Calculated properties

At the r2SCAN meta-GGA level, hexagonal Ag1 Lu1 Tl1 (P-62m) shows a ΔHf of -0.27 eV atom⁻¹.
According to r2SCAN+U+rVV10, tetragonal Cl3 Cr1 Rb1 (P4/mbm) has a ΔHf of -1.75 eV atom⁻¹.
According to r2SCAN meta-GGA, cubic O3 Pb1 Ti1 (Fd-3m) has a ΔHf of -2.33 eV atom⁻¹. In experiments on O3 Pb1 Ti1 (tetragonal, P4mm), the formation enthalpy is -1145.2 kJ/mol (298 K).
According to DFT (PBE), orthorhombic Br1 Cs1 I1 K1 (Pmmn) has a ΔHf of -1.62 eV atom⁻¹.